First-principles data

Compound, Symmetry, Theory, Result
tetragonal URuSb2, #129, r2SCAN meta-GGA, elastic shear modulus 56.7 GPa; Young's modulus (Y) 139 GPa; Poisson's ratio σ 0.23; theoretical density 10.6 g/cm3; bulk modulus −V(∂P/∂V) 83.3 GPa; universal anisotropy 0.34
monoclinic RbO3, #4, r2SCAN meta-GGA, elastic constant C11 33.5 GPa; elastic constant C12 11.1 GPa; elastic constant C13 16.7 GPa; elastic constant C22 27.4 GPa; elastic constant C23 15.9 GPa; elastic constant C33 35.1 GPa
orthorhombic NaAlOSe, #26, r2SCAN meta-GGA, electron effective mass 0.31 mₑ
LaMgAgGa, F-43m, r2SCAN meta-GGA, average Bader volume of La 22.8 Å^3; average Bader volume of Mg 8.1 Å^3; average Bader volume of Ag 29.8 Å^3; average Bader volume of Ga 31.4 Å^3
PaSeBr2, P21/m, r2SCAN+rVV10, density of states effective mass for electrons 12 mₑ; electron effective density of states (Nc) at 300 K 1e+21 cm^-3; splitting between the lowest CB and the next like-spin CB 0.03 eV; hole density-of-states effective mass 28 mₑ; effective valence band density of states (300 K) 3.6e+21 cm^-3; splitting between the top valence band and the next same-spin band 0.04 eV
orthorhombic Ir4AlB3, #47, r2SCAN meta-GGA, theoretical density 15 g/cm3
8-MnP4, #15, r2SCAN with spin–orbit coupling, VB spin splitting 0.00 meV; valence-band spin-splitting constant 0.00 eV Å; spin splitting of the conduction band 0.00 meV; SOC-induced spin-splitting parameter α (conduction band) 0.00 eV Å
hexagonal Ti3MnCu2Al3, #189, r2SCAN meta-GGA, Ti 3d PDOS at EF (states/eV/Ti atom) 1.04; Mn 3d PDOS at EF (states/eV/Mn atom) 0.40; Cu 3d PDOS at EF (states/eV/Cu atom) 0.24; Al 3p PDOS at EF (states/eV/Al atom) 0.39